Calculated properties

crystal; system; functional; remark; E_onset (O K-edge, σ = 0.25 Mb) [eV]; centroid energy of the O K-edge absorption spectrum between 528 and 548 eV [eV]; position of the only O K-edge absorption peak [eV]
amorphous InGaZnO4 of low density (5.24 g/cm³); "O atom (of a hydroxyl; neighbours In at 2.11 Å (which has 5 O), Zn at 2.17 Å (4 O), Zn at 2.19 Å (4 O); H at 0.973 Å; 0.97 Å from the defect) at interstitial H (charge +1; as a hydroxyl; nearest metals In at 2.6 Å, Zn at 2.7 Å, Zn at 2.7 Å, Zn at 2.7 Å and Ga at 3.3 Å), 1 eV broadening, energy scale calibrated to ZnO's measured peak"; r²SCAN with half a core hole; "such values missed their lab check; a learned potential made the glass"; 533.21; 539.76; 538.3